Simulation summary

revTPSS predicts that a film with its surfaces parallel to the (010) planes of Al2GaN3 (approx. thickness: 14 Å, orientation: {110} (parent cubic basis), substitution: In for outermost Al) has a valence band maximum below the vacuum level of 4.46 eV.